face-centered cubic Au(001), 6.2 Å thick / DFT-PBEsol / work function: 5.28 eV; vs measured: work function = 5.47 eV (fcc, single crystal, (001) face)
WMoSi4, (100) film, about 8 Å thick ({001} on the underlying tetragonal axes), with Ge for the outermost Si / DFT-PBE / work function: 4.42 eV